crystal; theory; remark; result
Si0.64Ca0.36O1.02N0.42 glass; r2SCAN+rVV10; a learned potential made the glass; "density 2.800 g/cm^3; Young's modulus 91.1 GPa; mean number of nearest neighbours around a cation 4.71; mean bond distance 2.018 Å; formation energy per atom -2.57 eV/atom"
Ge47S26Si20Te7 glass; r2SCAN with HSE06's shift; a learned potential made the glass; real part of the refractive index at 1550 nm 3.932
amorphous Al49La29Hf13Si9 oxynitride with 25% N; r2SCAN with HSE06's shift; a learned potential made the glass; "theoretical E_Tauc 4.34 eV; real part of the refractive index at 633 nm 1.982"
Al2O3–B2O3–SiO2–ZnO glass (32.3 mol% Al2O3, 25.2 mol% B2O3, 31.5 mol% SiO2, 11 mol% ZnO); r2SCAN with HSE06's shift; a learned potential made the glass; "theoretical E_Tauc 5.99 eV; real part of the refractive index at 633 nm 1.569"
BaO–WO3–TeO2 glass (38 mol% BaO, 5 mol% WO3, 57 mol% TeO2); r²SCAN; a learned potential made the glass; static relative permittivity ε_r 13.2
Si73H18O9 glass (density 1.981 g/cm³); r2SCAN with HSE06's shift; "a learned potential made the glass; this method failed a lab check: refractive index"; real part of the refractive index at 633 nm 3.390
Al2O3–CaO–B2O3–SiO2 glass (34.1 mol% Al2O3, 37 mol% CaO, 14.1 mol% B2O3, 14.8 mol% SiO2); r2SCAN with HSE06's shift; a learned potential made the glass; "theoretical E_Tauc 6.19 eV; real part of the refractive index at 633 nm 1.641"
S52.3Te25.7Ge22 glass; a learned potential; -; "density 3.480 g/cm^3; number density (ρ_N) 31.95 atoms/nm³; ⟨CN⟩ 2.479"
La2O3–ZrO2 glass (37.9 mol% La2O3, 62.1 mol% ZrO2); r²SCAN; a learned potential made the glass; static relative permittivity ε_r 25.7
SiO2–BaO–B2O3–Y2O3 glass (65.1 mol% SiO2, 20.6 mol% BaO, 7.4 mol% B2O3, 6.9 mol% Y2O3); r2SCAN+rVV10; a learned potential made the glass; "density 3.404 g/cm^3; Young's modulus 58.0 GPa; mean number of nearest neighbours around a cation 4.87; mean bond distance 2.076 Å; formation energy per atom -3.12 eV/atom"
HfO2–La2O3–TiO2 glass (81.6 mol% HfO2, 11.7 mol% La2O3, 6.7 mol% TiO2); r2SCAN+rVV10; a learned potential made the glass; "density 8.360 g/cm^3; Young's modulus 132 GPa; mean number of nearest neighbours around a cation 6.49; mean bond distance 2.190 Å; formation energy per atom -3.73 eV/atom"
Sb41Te30Ge29 glass; r2SCAN+rVV10; a learned potential made the glass; "density 5.864 g/cm^3; Young's modulus 34.8 GPa; CN_avg 3.10; mean bond distance 2.757 Å; formation energy per atom 0.0926 eV/atom"
HfO2–SiO2–Al2O3 glass (47.7 mol% HfO2, 38.6 mol% SiO2, 13.6 mol% Al2O3); r2SCAN+rVV10; a learned potential made the glass; "density 5.510 g/cm^3; Young's modulus 114 GPa; mean number of nearest neighbours around a cation 5.05; mean bond distance 1.912 Å; formation energy per atom -3.31 eV/atom"
Si0.59B0.41O1.51N0.19 glass; r2SCAN+rVV10; a learned potential made the glass; "density 2.145 g/cm^3; Young's modulus 58.5 GPa; mean number of nearest neighbours around a cation 3.55; mean bond distance 1.551 Å; formation energy per atom -2.55 eV/atom"
Al2O3–ZrO2–Nb2O5 glass (52.8 mol% Al2O3, 42.5 mol% ZrO2, 4.7 mol% Nb2O5); r²SCAN; a learned potential made the glass; static relative permittivity ε_r 13.6
SrO–SiO2–Al2O3 glass (61.8 mol% SrO, 25.8 mol% SiO2, 12.4 mol% Al2O3); HSE06; a learned potential made the glass; theoretical E_g including tail states 4.78 eV
amorphous Al54Si41Sc5 oxide; a learned potential; -; "density 2.599 g/cm^3; number density (ρ_N) 76.15 atoms/nm³; mean cation co-ordination number 4.262"
amorphous Sb20Te80; r2SCAN+rVV10; a learned potential made the glass; "density 5.850 g/cm^3; Young's modulus 19.8 GPa; CN_avg 2.51; formation energy per atom 0.0592 eV/atom"
TiO2-Al2O3 glass (molar ratio 91.9:8.1); r2SCAN with HSE06's shift; a learned potential made the glass; "theoretical E_Tauc 4.00 eV; real part of the refractive index at 633 nm 2.342"
Si0.75Zr0.25O1.33N0.44 glass; r2SCAN+rVV10; a learned potential made the glass; "density 3.180 g/cm^3; Young's modulus 101 GPa; mean number of nearest neighbours around a cation 4.38; mean bond distance 1.797 Å; formation energy per atom -2.56 eV/atom"
Se41Te28Sb19Ge12 glass; r2SCAN with HSE06's shift; a learned potential made the glass; real part of the refractive index at 1550 nm 3.339
Si0.9Al0.1O0.76N0.79 glass; r2SCAN with HSE06's shift; a learned potential made the glass; "theoretical E_Tauc 5.18 eV; real part of the refractive index at 633 nm 1.791"
ZrO2–Ta2O5–Nb2O5 glass (73.4 mol% ZrO2, 19 mol% Ta2O5, 7.6 mol% Nb2O5); r²SCAN; a learned potential made the glass; static relative permittivity ε_r 22.9
Ta2O5–TiO2–ZrO2–Y2O3 glass (20.1 mol% Ta2O5, 35.1 mol% TiO2, 35.1 mol% ZrO2, 9.7 mol% Y2O3); r2SCAN+rVV10; a learned potential made the glass; "density 6.003 g/cm^3; Young's modulus 117 GPa; mean number of nearest neighbours around a cation 6.16; mean bond distance 2.079 Å; formation energy per atom -3.38 eV/atom"